First-principles data

With HSE06-D3(BJ)//r2SCAN+rVV10, we obtain for the etch step (*Ge)SiH2(OH) + HF(g) → *GeH + SiH2F(OH)(g) (HF breaking the last Si-Ge back bond) on Ge(111) with a single hydrogen atom chemisorbed on each first-layer germanium atom (1.25 nm² cell) (remark: its k-points omit Γ, so the gap may be too wide) a vacuum-aligned lowest unoccupied level of the product slab, free of gaseous products of -3.06 eV.
Calculations on the reaction O-Si(NCO)3* + H2O → O-Si(NCO)2(OH)* + HNCO (co-reactant's ligand exchange; following O-H* + Si(NCO)4 → O-Si(NCO)3* + HNCO; the grafted Si is bonded to one O of the surface) on amorphous SiO2 with 4.1 OH per nm² (1.45 nm² cell) with HSE06-D3(BJ)//r2SCAN+rVV10 (remark: one patch of a glass that a learned potential made) yield a lowest unoccupied energy level of the product slab with respect to vacuum, without any gaseous by-product of -1.56 eV.
With HSE06-D3(BJ)//r2SCAN+rVV10, we obtain for the etch step (*N)2(*NH)SiH + HF(g) + NH3(g) → (*N)2SiHF···*NH2 + NH3(g) (HF adding across the Si-N back bond (to *NH), with NH3 as the proton's relay) on Si-H/NH-terminated β-Si3N4(0001) at 6.0 and 6.0 nm⁻² respectively (1.50 nm² cell) a vacuum-aligned lowest unoccupied level of the product slab, free of gaseous products of -1.06 eV.
With HSE06-D3(BJ)//r2SCAN+rVV10, we obtain for the reaction O-Al(OMe)2* + H2O → O-Al(OH)(OMe)* + MeOH (co-reactant's ligand exchange; following O-H* + Al(OMe)3 → O-Al(OMe)2* + MeOH; the grafted Al is bonded to one O and two OH of the surface) on hydroxylated α-Al2O3(0001) with 15.3 bridging OH per nm² (1.37 nm² cell) a lowest unoccupied energy level of the product slab with respect to vacuum, without any gaseous by-product of -0.86 eV.